Simulation summary

Crystal	Symmetry	Case	Theory	Remark	Surface energy γ [J m⁻²]	experimental value
(001)-oriented MgAg₂ surface	No. 63	4.8 Å thick film	DFT (PBE)	doubtful: it includes the strain energy of another functional's geometry	0.7	-
(010)-oriented aragonite-type lead carbonate surface	-	5.2 Å thick film	DFT (PBE)	-	0.3	-
(100)-oriented VWSi₄ surface	No. 65	11.2 Å thick film	r2SCAN+rVV10	doubtful: it includes the strain energy of another functional's geometry	2.6	-
(111)-oriented lead(II) fluoride surface	No. 225	3.5 Å thick film	DFT-LDA	doubtful: it includes the strain energy of another functional's geometry	0.5	-
(0001)-oriented WMo₂ surface	No. 164	5.4 Å thick film	DFT (PBEsol)	-	3.5	-
GeSnC2	R3m	(11-20) surface, 6.8 Å film	DFT (PBEsol)	doubtful: it includes the strain energy of another functional's geometry	1.0	-
white tin (tin)	-	(110) surface plane, 6.2 Å thick film	SevenNet-0 (machine-learned potential)	-	0.4	Sn (I41/amd): mean surface energy = 0.685 J/m² (solid-vapour, at the melting point)
(112̄0)-oriented K₄PtPd surface	No. 166	10.7 Å thick film	PET-MAD-S 1.6 (machine-learned potential)	-	0.3	-
LiScO2	P41212	(001) surface, 9.9 Å film	DFT-LDA	doubtful: it includes the strain energy of another functional's geometry	1.4	-
(112̄0)-oriented PtSeTe surface	No. 156	3.9 Å thick film	DFT (PBE)	-	0.5	-
(112̄0)-oriented LiFeSSe surface	No. 156	5.3 Å thick film	PET-OMat-S (machine-learned potential)	-	0.1	-
(110)-oriented MnZnPd₂ surface	No. 47	4.5 Å thick film	PET-OMat-S (machine-learned potential)	-	1.2	-
(112̄0)-oriented ScZnInO₄ surface	No. 160	8.5 Å thick film	DFT (PBEsol)	-	1.1	-
(110)-oriented TiNbRu₂ surface	No. 225	8.7 Å thick film	r2SCAN meta-GGA	-	2.3	-
(010)-oriented W₅Mo surface	No. 65	6.8 Å thick film	DFT (PBEsol)	doubtful: it includes the strain energy of another functional's geometry	3.6	-
(112̄0)-oriented In₂CS surface	No. 160	7.6 Å thick film	DFT (PBEsol)	-	0.9	-
Na2Te	Fm-3m	(110) surface, 10.2 Å film	rSCAN	doubtful: it includes the strain energy of another functional's geometry	0.3	-
Li2GeO3	Cmc21	(100) surface, 9.7 Å film	DFT (PBEsol)	doubtful: it includes the strain energy of another functional's geometry	0.6	-
TaWMo	I4mm	(100) surface, 7.9 Å film	SevenNet-0 (machine-learned potential)	-	3.5	-
Mg2Pb	Fm-3m	(111) surface, 15.9 Å film	EAM (force field)	-	0.3	-
(001)-oriented antipolar orthorhombic hafnia surface	-	15.1 Å thick film	vdW-DF-C09	doubtful: it includes the strain energy of another functional's geometry	2.1	-
Cu2O	Pn-3m	(111) surface, 4.9 Å film	DFT-LDA	doubtful: it includes the strain energy of another functional's geometry	1.1	-
(112̄0)-oriented ordered Hg₀.₅Zn₀.₅Se₀.₅Te₀.₅ surface	No. 160	8.6 Å thick film	DFT-LDA	doubtful: it includes the strain energy of another functional's geometry	0.3	-
(010)-oriented W₂MoSi₆ surface	No. 69	11.8 Å thick film	DFT (PBE)	-	2.4	-
TaW2Mo2	Fmm2	(010) surface, 9.1 Å film	PET-OMAD-S (machine-learned potential)	-	3.1	-
(001)-oriented ordered CoGe₀.₅Si₀.₅ surface	No. 4	4.5 Å thick film	MACE-MPA-0 (machine-learned potential)	-	1.7	-
(112̄0)-oriented ordered In₀.₅Ga₀.₅Sb surface	No. 156	4.5 Å thick film	DFT (PBE)	doubtful: it includes the strain energy of another functional's geometry	0.3	-
alpha-quartz GeO2	P3121	(0001) surface, 11.5 Å film	DFT (PBE)	-	0.4	-
(110)-oriented MgZnHF₃ surface	No. 63	9.0 Å thick film	DFT (PBEsol)	-	0.6	-
(100)-oriented ordered AlP₀.₈As₀.₂ surface	No. 82	13.2 Å thick film	PET-OMAD-S+D3(BJ) (machine-learned potential)	-	1.8	-
(001)-oriented orthorhombic iron ditelluride surface	-	3.9 Å thick film	DFT (PBE)	doubtful	0.7	-
(110)-oriented LaOBiTe₂ surface	No. 129	4.2 Å thick film	DFT (PBEsol)	doubtful: the cells may differ in a second way, such as a distortion that only some of them made, so their differences needn't come from the stated change	0.4	-